DFT results

When the (010) surface of InGa2P3 in Imm2 (slab thickness = 11.8 Å) is calculated with GGA-PBEsol, the mean distance to the nearest neighbour is 2.368 Å, the distance between the film's outermost nuclei is 10.51 Å and the shortest distance between two atoms is 2.325 Å.
We ran r²SCAN on the (100) surface of ThOS in P4/nmm (slab thickness = 7.9 Å) and found that its mean distance to the nearest neighbour is 2.483 Å, its distance between the film's outermost nuclei is 6.084 Å and its shortest distance between two atoms is 2.237 Å.
We ran GGA-PBEsol on the (100) surface of ScTaB2 in Pmn21 (slab thickness = 7.8 Å) and found that its mean distance to the nearest neighbour is 2.063 Å, its distance between the film's outermost nuclei is 6.685 Å and its shortest distance between two atoms is 1.739 Å.
We ran GGA-PBEsol on the (11-20) surface of PtCoO2 in R-3m (8.4 Å film) and found that its mean distance to the nearest neighbour is 1.889 Å, its distance between the film's outermost nuclei is 6.996 Å and its shortest distance between two atoms is 1.837 Å.
When the (010) surface of GeC5Si2 in Cm (slab thickness = 6.0 Å) is calculated with r²SCAN, the mean distance to the nearest neighbour is 1.628 Å, the distance between the film's outermost nuclei is 5.189 Å and the shortest distance between two atoms is 1.378 Å.
When the (110) surface of AgPAsI in Pmm2 (5.5 Å film) is calculated with GGA-PBEsol, the mean distance to the nearest neighbour is 2.409 Å, the distance between the film's outermost nuclei is 3.302 Å and the shortest distance between two atoms is 2.183 Å.
We ran r²SCAN on the (110) surface of NiRu in P4/mmm (slab thickness = 9.0 Å) and found that its mean distance to the nearest neighbour is 2.506 Å, its distance between the film's outermost nuclei is 7.146 Å and its shortest distance between two atoms is 2.478 Å.
We ran GGA-PBEsol on the (010) surface of Ge5SSe2Te2 in Cm (8.0 Å film) and found that its mean distance to the nearest neighbour is 2.595 Å, its distance between the film's outermost nuclei is 6.485 Å and its shortest distance between two atoms is 2.434 Å.
We ran rev-vdW-DF2 on a nanosheet of BiI3-type VBr3 (thickness of 2 layers) and found that its mean distance to the nearest neighbour is 2.528 Å, its height between the outermost atoms is 9.017 Å and its mean spacing of the layers is 6.096 Å.
We ran GGA-PBEsol on the (11-20) surface of Ti2CO in R-3m (slab thickness = 6.0 Å) and found that its mean distance to the nearest neighbour is 2.029 Å, its distance between the film's outermost nuclei is 4.612 Å and its shortest distance between two atoms is 1.994 Å.
We ran GGA-PBE on the (001) surface of Cu5Al in P2/m (slab thickness = 12.6 Å) and found that its mean distance to the nearest neighbour is 2.564 Å, its distance between the film's outermost nuclei is 10.53 Å and its shortest distance between two atoms is 2.556 Å.
When the (11-20) surface of Ga2PAs in P3m1 (slab thickness = 3.9 Å) is calculated with GGA-PBEsol, the mean distance to the nearest neighbour is 2.315 Å, the distance between the film's outermost nuclei is 2.549 Å and the shortest distance between two atoms is 2.285 Å.
When a sheet of 3R-MoS2 in R3m (4 layers) is calculated with r2SCAN+D3(BJ), the mean distance to the nearest neighbour is 2.401 Å, the height between the outermost atoms is 21.61 Å and the mean spacing of the layers is 6.168 Å.
We ran r²SCAN on the (001) surface of RuAs in Pnma (6.3 Å film) and found that its mean distance to the nearest neighbour is 2.437 Å, its distance between the film's outermost nuclei is 5.465 Å and its shortest distance between two atoms is 2.413 Å.
We ran r²SCAN on the (001) surface of NiFe in Pmma (slab thickness = 17.2 Å) and found that its mean distance to the nearest neighbour is 2.452 Å, its distance between the film's outermost nuclei is 15.52 Å and its shortest distance between two atoms is 2.411 Å.
We ran GGA-PBE on the (110) surface of AuInSn in C2/m (slab thickness = 10.7 Å) and found that its mean distance to the nearest neighbour is 2.801 Å, its distance between the film's outermost nuclei is 9.685 Å and its shortest distance between two atoms is 2.776 Å.
We ran GGA-PBEsol on the (111) surface of L12 Au3Ni (slab thickness = 9.2 Å) and found that its mean distance to the nearest neighbour is 2.732 Å, its distance between the film's outermost nuclei is 6.963 Å and its shortest distance between two atoms is 2.682 Å.
We ran GGA-PBEsol on the (010) surface of AlInGa4P4As2 in Cm (slab thickness = 5.9 Å) and found that its mean distance to the nearest neighbour is 2.380 Å, its distance between the film's outermost nuclei is 4.641 Å and its shortest distance between two atoms is 2.335 Å.
When the (11-20) surface of InAl2Sb3 in P3m1 (slab thickness = 9.0 Å) is calculated with GGA-PBE, the mean distance to the nearest neighbour is 2.714 Å, the distance between the film's outermost nuclei is 7.747 Å and the shortest distance between two atoms is 2.674 Å.
When the (001) surface of ScAlO3 perovskite in Pnma (slab thickness = 9.9 Å) is calculated with GGA-PBE, the mean distance to the nearest neighbour is 1.930 Å, the distance between the film's outermost nuclei is 9.105 Å and the shortest distance between two atoms is 1.847 Å.
We ran PBE+D3(BJ) on a sheet of SnCuO2 in P4mm (1 layer) and found that its mean distance to the nearest neighbour is 2.022 Å, its height between the outermost atoms is 1.562 Å and its lattice constant a is 3.821 Å.
We ran GGA-PBEsol on the (100) surface of Sr2HfTiO6 in I4/m (slab thickness = 8.4 Å) and found that its mean distance to the nearest neighbour is 2.038 Å, its distance between the film's outermost nuclei is 7.619 Å and its shortest distance between two atoms is 1.760 Å.
When the (10-10) surface of PdNiSi in P-62m (slab thickness = 10.7 Å) is calculated with GGA-PBE, the mean distance to the nearest neighbour is 2.352 Å, the distance between the film's outermost nuclei is 9.292 Å and the shortest distance between two atoms is 2.283 Å.
When the (100) surface of Ba2PbAs2 in Cmc21 (8.9 Å film) is calculated with GGA-PBEsol, the mean distance to the nearest neighbour is 2.942 Å, the distance between the film's outermost nuclei is 7.473 Å and the shortest distance between two atoms is 2.745 Å.
We ran PBE+D3(BJ) on a sheet of CrBr2 in C2/m (4 layers) (remark: not the ground state) and found that its mean distance to the nearest neighbour is 2.527 Å, its height between the outermost atoms is 21.43 Å and its mean spacing of the layers is 6.132 Å.
We ran GGA-PBEsol on the (010) surface of NaLiAl2O4 in C2/m (4.3 Å film) and found that its mean distance to the nearest neighbour is 1.900 Å, its distance between the film's outermost nuclei is 3.543 Å and its shortest distance between two atoms is 1.743 Å.
When the (010) surface of HfZrPdPtSi2 in Pmc21 (slab thickness = 7.5 Å) is calculated with GGA-PBEsol, the mean distance to the nearest neighbour is 2.542 Å, the distance between the film's outermost nuclei is 6.141 Å and the shortest distance between two atoms is 2.424 Å.
When a sheet of SnMgO2 in Aem2 (2 layers) is calculated with rev-vdW-DF2, the mean distance to the nearest neighbour is 2.068 Å, the height between the outermost atoms is 17.50 Å and the mean spacing of the layers is 10.44 Å.
When the (110) surface of CsCl-type RuSi (slab thickness = 6.2 Å) is calculated with GGA-PBE, the mean distance to the nearest neighbour is 2.506 Å, the distance between the film's outermost nuclei is 4.186 Å and the shortest distance between two atoms is 2.469 Å.
We ran r²SCAN on the (11-20) surface of TiNbC2 in R-3m (slab thickness = 7.7 Å) and found that its mean distance to the nearest neighbour is 2.118 Å, its distance between the film's outermost nuclei is 6.189 Å and its shortest distance between two atoms is 2.037 Å.
When the (10-11) surface of TaN in P-62m (slab thickness = 9.7 Å) is calculated with GGA-PBEsol, the mean distance to the nearest neighbour is 2.043 Å, the distance between the film's outermost nuclei is 9.013 Å and the shortest distance between two atoms is 1.978 Å.
When the (010) surface of BaSnS2 in P21/c (slab thickness = 18.1 Å) is calculated with r²SCAN, the mean distance to the nearest neighbour is 2.699 Å, the distance between the film's outermost nuclei is 15.38 Å and the shortest distance between two atoms is 2.514 Å.